Calculated properties

LAK predicts that Al on Hf's site in a stack of monoclinic HfO2(010) between TiN(001) electrodes with 7.5 more O per nm² (3.4 Å from the electrode's outer plane at interface 1, in the monoclinic HfO2, at a site bonded to 7 O, 9.4×10¹³ per cm²) (remark: one site in one model; the defect moves or rebonds away from this site) has a number of electrons the electrode gains from the defect, from Bader analysis of -0.33 and a QTAIM atomic charge of Al of 2.60 e.